{"formula": "freestanding (001)-oriented monoclinic ZrO₂ (P21/c) thin film with a thickness of 6 cation layers", "case": "2×1 cell, bare, doped with 2 Gd for Zr and 1 O vacancy per 54 Å² cell, dopants in the outermost cation layer", "xc": "r²SCAN+rVV10", "remark": "this method missed its lab check; includes the doped film's leaving its phase with the dopants in the middle", "segregation energy from the film's middle (negative if favorable) [eV per Gd]": -0.257}
{"formula": "freestanding Hf₀.₅Zr₀.₅O₂ membrane with (010) faces and 6 cation layers, derived from the polar oIII polymorph (Pca2_1)", "case": "polar axis c, Hf and Zr in alternate planes, 2×1 cell, bare, doped with 2 Gd for Hf and 1 O vacancy per 53 Å² cell, dopants in the outermost cation layer", "xc": "LDA on r²SCAN+rVV10 geometries", "remark": "the same calculation in r2SCAN+rVV10 missed its lab check; the doped film is only metastable with the dopants in the middle; includes a rearrangement of a face with the dopants in the middle", "segregation energy from the film's middle (negative if favorable) [eV per Gd]": -0.057}